Task: estimate the r²SCAN result for AgLaF4 (P4/mmm).
Answer: Voigt–Reuss–Hill shear modulus 24.34 GPa, aggregate Young's modulus Y (VRH) 65.86 GPa, second-order elastic constant C11 143.3 GPa, second-order elastic constant C12 63.46 GPa and second-order elastic constant C13 47.25 GPa

Q: What does QSGW give for Ag2BInS4 (I-4)?
A: The calculated band gap is 2.67 eV.

Q: What does r²SCAN+D3(BJ) give for IInSe (C2/m)?
A: The hole effective mass (harmonic mean over directions) is 0.586 m0.

Task: estimate the LDA result for RuTi2W2 (I4/mmm) (remark: doubtful: it includes the strain energy of another functional's geometry).
Answer: enthalpy of formation -0.39 eV atom⁻¹

Q: What does r²SCAN give for CdCl6KRbSn (R3)?
A: The unit-cell parameter a is 7.593 angstrom, the cell parameter along the c axis is 18.02 angstrom, the ρ is 3.148 g/cm³ and the average nearest-neighbor distance is 2.767 angstrom.

Task: estimate the PET-OMAD-S+D3(BJ) (machine-learned potential) result for Cl2Cs2I2Sn (I4/mmm).
Answer: Voigt–Reuss–Hill shear modulus 5.44 GPa, aggregate Young's modulus Y (VRH) 14.83 GPa, second-order elastic constant C11 45.23 GPa, second-order elastic constant C12 9.13 GPa, second-order elastic constant C13 5.54 GPa and second-order elastic constant C33 34.73 GPa

Q: What does rev-vdW-DF2 give for AlCo4Ti (F-43m)?
A: The average DOS within approximately ±0.2 eV of the Fermi level is 1.374 states/eV per atom, the spin polarization around the Fermi energy is -34.75 % and the largest on-site spin moment is 0.602 μ_B.

Task: estimate the r²SCAN+SOC result for AuPd4 (Immm).
Answer: calculated band gap 0.00 eV